DFT results

HSE06 ΔSCF predicts that the mean line of the regular Si atoms inside the amorphous SiO2 in a stack of SiO2 film on the Si(110) substrate in model 2 (remark: one small model of the interface; includes this model's interface dipole) has a core-level Si 2p binding energy (from the valence band maximum of Si, calibrated to one measured line) of 103.14 eV.